Computed values

amorphous InGaZnO4 with a surface OH density of 6.9 nm⁻², surface Zn atom (bonded to 4 O; 0.8 Å below the adsorbate-free surface's top heavy atom) beside intact adsorbed MgCp2, coverage 0.86 × 10¹⁴ cm⁻²
functional: r2SCAN+rVV10
remark: one small patch, and a learned potential made the glass; the surface is metastable, as it has a lower form; partly dissociated, with a bond stretched by over 18%; a bond of the surface opens
shortest bond length Zn-O: 1.86 Å
longest bond length Zn-O: 2.06 Å